DFT results

Crystal  Space group  Method  Remark  Formation energy from the elements [eV atom⁻¹]
full-Heusler MnFe2Si  -  GGA-PBEsol  -  -0.4
Ta3GeS4O  P-6m2, No. 187  SCAN  doubtful: it includes the strain energy of another functional's geometry  -0.5
ZrTiSi4  C2/m, No. 12  SevenNet-0 (machine-learned potential)  -  -0.6
CrTiCN  R3m, No. 160  r²SCAN  doubtful: it includes the strain energy of another functional's geometry  -0.9